Calculated properties

compound	symmetry	system	functional	remark	result
Hg3ZnSeTe3	Pmm2	+2.4% biaxial strain in the (001) plane	PET-OMAD-S (machine-learned potential)	-	strain energy per atom 4.148 meV per atom; average in-plane normal stress (+ tensile, − compressive) 0.870 GPa
ZnCd<sub>2</sub>BeTe<sub>4</sub>	R3m	+2% (0001) biaxial strain	PET-OMAD-S (machine-learned potential)	-	strain energy per atom 5.409 meV per atom; average in-plane normal stress (+ tensile, − compressive) 1.455 GPa
Al<sub>2</sub>B<sub>3</sub>N<sub>5</sub>	Imm2	-1% (001) biaxial strain	PET-OMAD-S+D3(BJ) (machine-learned potential)	-	strain energy per atom 2.422 meV per atom; average in-plane normal stress (+ tensile, − compressive) -5.263 GPa
ordered Cd<sub>0.5</sub>Zn<sub>0.5</sub>S<sub>0.75</sub>Te<sub>0.25</sub>	R3m	-3% (0001) biaxial strain	LDA	-	strain energy per atom 15.04 meV per atom; average in-plane normal stress (+ tensile, − compressive) -3.561 GPa
CsCl-type RuSi	-	[110], [001] shear strain component = +1.12%	PET-OMAD-S (machine-learned potential)	-	strain energy per atom 0.443 meV per atom; shear stress component 1.031 GPa
PdLaGe<sub>2</sub>Si	I4mm	+2% (100) biaxial strain	OFR2	doubtful	strain energy per atom 6.078 meV per atom
ordered In<sub>0.5</sub>Ga<sub>0.5</sub>S	R3m	uniaxial strain ε = -0.5% along [0001]	LDA	-	strain energy per atom 0.062 meV per atom; applied uniaxial stress (σ > 0 for tension) -0.196 GPa
ZrGeO4	I41/a	-1.6% biaxial strain in the (100) plane	LDA	-	strain energy per atom 7.014 meV per atom; average in-plane normal stress (+ tensile, − compressive) -6.590 GPa
Al<sub>3</sub>NPAs	P3m1	+1% (11-20) biaxial strain	TM	-	strain energy per atom 1.853 meV per atom; average in-plane normal stress (+ tensile, − compressive) 1.793 GPa
9R-RuBaO<sub>3</sub>	-	uniaxial strain ε = -2.4% along [11-20]	PET-OMat-S (machine-learned potential)	-	strain energy per atom 3.306 meV per atom; applied uniaxial stress (σ > 0 for tension) -3.217 GPa
Cs2Cd2SPo2	C2/m	+1% uniaxial strain along [001]	r2SCAN	-	strain energy per atom 0.248 meV per atom; applied uniaxial stress (σ > 0 for tension) 0.167 GPa
NiAs-type MgSe	-	-1.5% (0001) biaxial strain	AM05	-	strain energy per atom 4.262 meV per atom; average in-plane normal stress (+ tensile, − compressive) -2.246 GPa
MoCs<sub>2</sub>O<sub>2</sub>S<sub>2</sub>	C2/c	-2.4% (001) biaxial strain	vdW-DF	-	strain energy per atom 4.460 meV per atom; average in-plane normal stress (+ tensile, − compressive) -1.042 GPa
InAgGeSe<sub>4</sub>	I-4	uniaxial strain ε = +1% along [001]	r²SCAN+D3(BJ)	-	strain energy per atom 0.229 meV per atom; applied uniaxial stress (σ > 0 for tension) 0.286 GPa
Sc<sub>2</sub>CuO	R3m	+1.5% (0001) biaxial strain	SevenNet-0 (machine-learned potential)	-	strain energy per atom 2.426 meV per atom; average in-plane normal stress (+ tensile, − compressive) 1.837 GPa
ordered Si<sub>0.5</sub>Sn<sub>0.5</sub>	P-6m2	+1% (0001) biaxial strain	GFN1-xTB (tight binding)	-	strain energy per atom 1.245 meV per atom; average in-plane normal stress (+ tensile, − compressive) 0.841 GPa
ZnYPO	R-3m	[1-100], [11-20] shear strain component = +2.25%	PBEsol	-	strain energy per atom 1.560 meV per atom; shear stress component 1.386 GPa
BN	Fmm2	[001], [010] shear strain component = +5.4%	BEEF-vdW	doubtful: it relaxed to a cell whose proportions differ from the given one's by over 8%	strain energy per atom -0.100 meV per atom; shear stress component -0.055 GPa
Si<sub>5</sub>C<sub>3</sub>Ge<sub>2</sub>	I-4m2	+1.6% (001) biaxial strain	PBEsol	doubtful	strain energy per atom 3.964 meV per atom
AlSc<sub>2</sub>F<sub>9</sub>	P-3m1	-1.6% (0001) biaxial strain	r²SCAN+D3(BJ)-ATM	-	strain energy per atom 2.794 meV per atom; average in-plane normal stress (+ tensile, − compressive) -1.923 GPa
β-cristobalite SiO<sub>2</sub>	I-42d	+1.5% (100) biaxial strain	r2SCAN	-	strain energy per atom 1.772 meV per atom; average in-plane normal stress (+ tensile, − compressive) 1.553 GPa
alpha-AlAgO<sub>2</sub>	-	[0001], [11-20] shear strain component = +4.5%	PBEsol+D3	-	strain energy per atom 0.233 meV per atom; shear stress component 0.188 GPa
Ga<sub>3</sub>TeSe<sub>2</sub>	Cm	+0.5% (001) biaxial strain	PET-OMAD-S+D3(BJ) (machine-learned potential)	-	strain energy per atom 0.282 meV per atom; average in-plane normal stress (+ tensile, − compressive) 0.359 GPa
ZnCuIr<sub>2</sub>	P4mm	+1.5% axial strain along [100] at fixed cross-section	MACE-MPA-0 (machine-learned potential)	-	strain energy per atom 3.809 meV per atom; applied uniaxial stress (σ > 0 for tension) 5.774 GPa